First-principles data

* HoCoGa5 (P4/mmm): DFT-r2SCAN mean Bader charge on holmium atoms 1.38 e, mean Bader charge on cobalt atoms -0.57 e, mean Bader charge on gallium atoms -0.16 e